Calculated properties

NiAu7 (space group I4/mmm, tetragonal) by DFT-PBEsol -> electronic DOS in a window of about ±0.2 eV centered on the Fermi energy 0.423 states/eV per atom, arithmetic mean of the Voigt and Reuss shear moduli 29.65 GPa, polycrystalline Young's modulus (Hill) 84.31 GPa, C11 202.7 GPa, C12 166.4 GPa, C13 169.0 GPa